DFT results

Mg₂GeSiN₄ (space group Pc) by a search for surface states (r2SCAN) (remark: may differ on a face or cut of like energy) → calculated total in-gap energy width of surface states 2.09 eV, calculated extent of occupied surface states into the band gap 0.88 eV, calculated band gap narrowing due to unoccupied surface states 1.20 eV
Hf₂TlC MAX phase by DFT-r2SCAN → shear modulus μ 93 GPa, Young modulus 228 GPa